According to r2SCAN+rVV10//rev-vdW-DF2, H2O on the (0001) surface of ruthenium precovered with 11.8 fluorine atoms per nm² (slab area 1.02 × 10⁻¹⁴ cm² per cell) (remark: the same calculation in rev-vdW-DF2 missed its lab check on clean surfaces) has an energy of adsorption (negative = exothermic) of -1.54 eV and a weakening of adsorption relative to the clean surface (positive if weaker) of -0.80 eV.